Simulation summary

formula, case, theory, magnetic moment enclosed by the atom-centred spheres of the MoF2 at a simulation time of 14.84 fs [μB], magnetic moment enclosed by the atom-centred spheres of the MoF2 at a simulation time of 30.23 fs [μB], magnetic moment enclosed by the atom-centred spheres of the MoF2 at a simulation time of 50.04 fs [μB], magnetic moment enclosed by the atom-centred spheres of the MoF2 at a simulation time of 69.48 fs [μB], magnetic moment enclosed by the atom-centred spheres of the MoF2 at a simulation time of 95.64 fs [μB], magnetic moment enclosed by the atom-centred spheres of the MoF2 at a simulation time of 125.06 fs [μB]
clean Mo(110) + 4.8 F/nm², "recoil ejection of MoF2 from the surface, recoil of 10.04 eV along the outward normal given to the entire MoF2 group with the ligands it shares with neighbours, 10 Mo–Mo and 4 F–Mo surface bonds, Mo 1.37 Å beneath the top atom, cell area 0.84 nm², 0 K, one trajectory", r²SCAN molecular dynamics, 0.00, 1.89, 2.55, 2.88, 3.02, 3.07